When Y (P63/mmc) is measured, the cohesive energy is 424.7 kJ/mol, or 4.402 eV per atom (enthalpy of sublimation). When Y (hcp, P63/mmc) is measured, the density is 4.47 g/cm³ (298 K). fcc Y was studied in r2SCAN, where its density equals 4.45 g/cm³, its cohesive energy equals 4.03 eV/atom and its states at Fermi level equals 1.645 per eV per atom.

LaTi4Pd2 [P4/nmm] was studied in r2SCAN, where its density equals 6.52 g/cm³, its energy above competing phases equals 103 meV/atom, its cohesive energy equals 4.74 eV/atom and its states at Fermi level equals 0.94 per eV per atom.